Computed values

GaPdY (space group Pnma), r2SCAN-relaxed structure, b < a < c by r²SCAN with spin–orbit coupling => (ρ₀λ)_a, constant mean free path 13.4 ×10⁻¹⁶ Ω m², resistivity–mean free path product for transport along b, constant-λ approximation 13.8 ×10⁻¹⁶ Ω m², (ρ₀λ)_c, constant mean free path 25.7 ×10⁻¹⁶ Ω m², ρ$_{0λ}$ from the directionally averaged conductivity in the constant-mean-free-path approximation 16.1 ×10⁻¹⁶ Ω m²
aqueous ligand exchange [Co(H$_{2}$O)$_{6}$]³⁺ + C$_{3}$H$_{2}$O$_{4}$²⁻ → [Co(C$_{3}$H$_{2}$O$_{4}$)(H$_{2}$O)$_{4}$]⁺ + 2 H$_{2}$O, ligand, in any protonation state: malonate by ωB97M-V/SMD//B3LYP-D4 with 12 explicit outer waters (remark: this method missed its lab check; the method's mean absolute error on like measurements is 1.8 log units; a structure keeps a stray imaginary mode) => base-10 logarithm of the binding constant K at 25 °C 14.2, standard Gibbs free energy change for the reaction at 25 °C -80.9 kJ/mol